| formula | symmetry | system | theory | remark | calculated band gap [eV] |
|---|---|---|---|---|---|
| AgBO2 (silver metaborate) | I-42d, no. 122 | (110) surface, 4.9 Å thin film | HSE | - | 3.04 |
| Cs2SiH2F4 | C2/m | (010) surface, 8.8 Å film | optB88-vdW | - | 4.54 |
| HfZr2NbN4 | R-3m, no. 166 | - | r²SCAN+SOC | - | 0.00 |
| CuCNSe | R3m, no. 160 | - | HSE | - | 3.08 |
| In2AlP3 | Cm | (010) surface, 12.2 Å film | HSE12 | - | 2.08 |
| Ce2Fe2O3S2 | I4/mmm | - | r²SCAN | - | 0.00 |
| La6GeTe3S2 | C2/m | (010) surface, 19.3 Å film | HISS | - | 0.00 |
| MgIr4(110) | I4/m, no. 87 | 8.6 Å thin film | HSEsol | - | 0.00 |
| PdNiAu6 | I4/mmm | (100) surface, 8.1 Å film | GGA-PBEsol | - | 0.00 |
| Ca4AgCuN2 | Amm2 | - | N12 | - | 0.00 |
| NaAlSnPbO6 | R3 | - | GGA-PBEsol | - | 0.88 |
| Ba2RhNi2 | R-3m, no. 166 | - | TM | - | 0.00 |
| Ga5NP4 | Imm2 | (100) surface, 5.6 Å film | HSE06@PBE | - | 1.39 |
| ZrHgS2(11-20) | R-3m, no. 166 | 7.2 Å thin film | GGA-PBEsol | - | 0.28 |
| CsHg2TlTe2Se2 | C2, no. 5 | - | LAK | - | 1.36 |
| NaAgGa2Se4 | I-4, no. 82 | - | DFT-LDA | - | 0.94 |
| BaSr2FeO5 | - | slab model of the (010) surface, with a thickness of about 12 Å, orientation given in the ordered crystal's own axes | HSE12 | - | 0.00 |
| PtGaAl4(110) | I41/amd, no. 141 | 6.3 Å thin film | HSE | - | 0.00 |
| GaAl4P4As(100) | Imm2, no. 44 | 5.8 Å thin film | TASK | - | 0.97 |
| Y2CoAl4Ge2 | - | slab model of the (001) surface, thickness ≈ 10 Å, indices referred to the ordered cell, La substituted for the outermost Y | BEEF-vdW | - | 0.00 |
| VSiSb(100) | P4/nmm, no. 129 | 3.5 Å thin film | r²SCAN+SOC | doubtful: the gap is so narrow that the bands may be crossed or inverted | 0.03 |
| LaAg2SnGe(100) | I4mm, no. 107 | 4.4 Å thin film | r²SCAN | - | 0.00 |
| CsO3 (cesium ozonide) | P21/c, no. 14 | (100) surface, 11.6 Å thin film | HSE | doubtful: the cells may differ in a second way, such as a distortion that only some of them made, so their differences needn't come from the stated change | 0.57 |
| Ca2ScCu9 | C2/m | (100) surface, 8.2 Å film | HSE | - | 0.00 |
| VAu3 | P4/nmm | - | GGA-PBEsol | - | 0.00 |
| Pd3AuIn | Cmcm | - | GGA-PBEsol | - | 0.00 |
| Hf2SnSe5Te | Cm, no. 8 | freestanding sheet, layer number N = 1 | HSE06+D3 | - | 0.51 |
| RbPdF6(11-20) | R-3m, no. 166 | 3.9 Å thin film | HSE | - | 0.00 |
| Rh3Sn4(10-11) | R-3m, no. 166 | 7.0 Å thin film | HSE | - | 0.00 |
| Sc3GaN4 | C2/c | - | HSE | - | 1.75 |
| Ta5Fe | P4/mmm | (101) surface, 6.0 Å film | r²SCAN | - | 0.00 |
| Pt3Ir2Co | Cmmm, no. 65 | - | r²SCAN+rVV10 | - | 0.00 |